DFT results

At the hybrid DFT (HSE06) level, the (100) face of Ba-Mg-Au-Ga compound BaMgAuGa2 (Imm2, No. 44) (11.1 Å film) shows an electronic density of states near the Fermi level (within about 0.2 eV) of 0.547 states/eV per atom.

At the DFT (r2SCAN) level, a slab cut parallel to the (100) plane of Ca-Au-Ga-Al compound CaAu2GaAl (about 8 Å thick) shows an electronic density of states near the Fermi level (within about 0.2 eV) of 0.541 states/eV per atom.

According to DFT (r2SCAN), a slab cut parallel to the (110) plane of Ti-Ru compound Ti5Ru3 (about 9 Å thick, with Mn for the outermost Ru) has an electronic density of states near the Fermi level (within about 0.2 eV) of 0.865 states/eV per atom.

According to DFT (r2SCAN), the (110) face of ordered Zr0.6Ti0.4N (I4/mmm, No. 139) (8.9 Å film) has an electronic density of states near the Fermi level (within about 0.2 eV) of 0.416 states/eV per atom.

At the DFT (PBEsol) level, the (101) face of Ti2Rh4Ni2B (titanium rhodium nickel boride) (I4/mmm, No. 139) (8.8 Å film) shows an electronic density of states near the Fermi level (within about 0.2 eV) of 0.964 states/eV per atom.

At the DFT (r2SCAN) level, NiAuIn4 (P4/mmm) shows an electronic density of states near the Fermi level (within about 0.2 eV) of 0.350 states/eV per atom.

At the optB88-vdW level, the (11-20) face of NaZrS2 (sodium zirconium sulfide) (R-3m, No. 166) (9.1 Å film) shows an electronic density of states near the Fermi level (within about 0.2 eV) of 0.258 states/eV per atom.

According to PBEsol+D3(BJ), the (110) face of In3Se2S2 (C2/m, No. 12) (11.1 Å film) has an electronic density of states near the Fermi level (within about 0.2 eV) of 0.248 states/eV per atom.

At the DFT (r2SCAN) level, a (100) film of NbRh5 (about 8 Å thick, with Mo for the outermost Nb) shows an electronic density of states near the Fermi level (within about 0.2 eV) of 1.243 states/eV per atom.

At the hybrid DFT (HSE06) level, the (100) face of BaCoSi2 (barium cobalt silicide) (Pmmn, No. 59) (9.7 Å film) shows an electronic density of states near the Fermi level (within about 0.2 eV) of 0.421 states/eV per atom.

According to DFT (PBEsol), the (010) face of Mn-Co compound MnCo2 (Cmcm, No. 63) (12.7 Å film) has an electronic density of states near the Fermi level (within about 0.2 eV) of 1.327 states/eV per atom, a spin polarization around the Fermi energy of -15.67 % and a largest local magnetic moment (spin contribution) of 1.203 μ_B.

According to hybrid DFT (HSE06), the (10-10) face of Ag5Se (silver selenide) (P-62m, No. 189) (17.5 Å film) has an electronic density of states near the Fermi level (within about 0.2 eV) of 0.213 states/eV per atom.